Calculated properties

Crystal & Case & Functional & Remark & Vertical level above valence band of amorphous Si3N4 (charge +3 to +2) [eV] & Relaxation energy after the vertical transition (charge +3 to +2) [eV] & Vertical level above valence band of amorphous Si3N4 (charge +2 to +3) [eV] & Relaxation energy after the vertical transition (charge +2 to +3) [eV] & Mass-weighted displacement ΔQ between the charge states (+3/+2) [amu^½ Å] \\
\hline
N vacancy near the interface of SiO$_2$ on Si$_3$N$_4$ & interface 1, depth 3.1 Å into a-Si$_3$N$_4$, 3 silicon neighbors & HSE06 & one site in one model; a metastable level; the glass itself may hold the carrier; this method missed its lab check & 2.56 & 2.01 & -0.70 & 1.26 & 3.1 \\